Simulation summary

| crystal | system | functional | remark | core-level Rh 3d5/2 binding-energy shift (relative to the substrate's own line) [eV] |
|---|---|---|---|---|
| adsorbate-free Rh(111) | surface Rh atom (bonded to 9 Rh, and to 2 C of the adsorbate; 0.2 Å above the adsorbate-free surface's top heavy atom) beside intact adsorbed dicobalt hexacarbonyl tert-butylacetylene, coverage 1.01 per nm² | RPBE ΔSCF on r²SCAN+rVV10 geometries | its lab check passed, but had no case like this; partly dissociated, with a bond stretched by over 18%; at best metastable, as a reacted form is lower | -0.11 |